Computed values

Q: What does r2SCAN with HSE06 band edges give for Ta_Mg in cubic magnesium zinc selenide (MgZn₇Se₈) in F4̄3m, #216 (remark: further charges may be stable)?
A: The E(3+/2+) - E_VBM is 0.59 eV, the E_CBM - E(3+/2+) is 1.90 eV, the E(2+/+) - E_VBM is 1.00 eV and the E_CBM - E(2+/+) is 1.49 eV.

Q: What does HSE06 give for Hᵢ in monoclinic PdSeO₃ (palladium selenite) in P2₁/m, #11?
A: The E(+/0) - E_VBM is 1.20 eV, the donor ionization energy (+/0) is 1.64 eV, the acceptor ionization energy (0/−) is 2.60 eV and the E_CBM - E(0/−) is 0.24 eV.